PBE+D3(BJ) predicts that VNbSe4 (P2/m) has a magnetization M of 0.17 μB/atom.
DFT-PBE gives B2 CoTi (Pm-3m) a magnetization M of 0.40 μB/atom.